Calculated properties

Within ωB97M-V//ωB97X-D3(BJ), the gas-phase dissociation Ir(O)H2⁻ → IrH2⁻ + O (remark: not checked against measurements; a ground state's spin is unsure) is found to have a ΔE of dissociation at 0 K of 5.84 eV.